Bi3In4Sb in I-42m by r2SCAN+rVV10 => magnetic moment 0.00 μB per atom
TiCoLa2S5 in Pmc21 by r2SCAN+rVV10 => magnetic moment 0.00 μB per atom
Ta2ZnN4 in P4122 by r2SCAN => magnetic moment 0.00 μB per atom
Al4CuMg in Cmcm by r2SCAN => magnetic moment 0.00 μB per atom
Ga2AgPd in P-3m1 by r2SCAN => magnetic moment 0.00 μB per atom
AuCaSb in P63/mmc by r2SCAN+rVV10 => magnetic moment 0.00 μB per atom
RuO2 in Pbcn by r2SCAN => magnetic moment 0.00 μB per atom
Fe2Hf in I4/mmm by r2SCAN => magnetic moment 0.00 μB per atom; vs experiment: Fe2Hf (MgCu2 type, Fd-3m): saturation moment per atom = 0.973 μB